* NaI (space group Fm$\bar{3}$m): PBE0 calculated minimum direct band gap 5.649 eV [observed: band gap 5.9 eV (rock salt, mostly low-temperature values)]